{"compound": "gas-phase conversion of ZrH2Cl2 to ZrH3Cl via protonolysis by H2 with release of HCl", "method": "ωB97X-D3(BJ)", "Zr-H distance (new bond, first product) [Å]": 1.84, "Mayer's bond order for the new zirconium-hydrogen bond in the first-listed product": 0.96, "Hirshfeld charge q(Zr) in the first product [e]": 0.70, "new H–Cl bond length in the second product [Å]": 1.28, "MBO(H–Cl) for the new bond in the second product": 0.99}